Simulation summary

•N≡Si2Ga center near the Si3N4 interface with polar GaN surfaces, 1.1 Å into the amorphous Si3N4 from interface 1, the Ga face, (0001), of GaN against Si3N4, total charge 0, reaction: N• + H2 → N-H + H by HISS (remark: one path at one site in one model; the released atom ends up bonded, not free; an end point may not be fully relaxed; more than one step, with one saddle converged; not checked against measurements) => Ea,fwd 0.18 eV
(2×2)-O/Ru(0001) (0.25 ML, hcp hollow), surface Ru atom (bonded to 9 Ru, and to O and C of the adsorbate; 1.2 Å below the adsorbate-free surface's top heavy atom; one of 2 alike) beside the adsorbed product of the step Ru(dmbd)(CO)3 → C9H9O3Ru* + H* (Ru(dmbd)(CO)3 dissociates at a C-H bond of one of the diene's methyls; dmbd = 2,3-dimethylbutadiene), θ = 0.99 nm⁻² by r²SCAN+rVV10 (remark: the product may have lower forms) => shortest Ru–Ru bond length 2.56 Å, d_max(Ru–Ru) 2.75 Å, Ru(surface)-O(adsorbate) bond distance 2.15 Å, Ru(surface)-C(adsorbate) bond distance 2.19 Å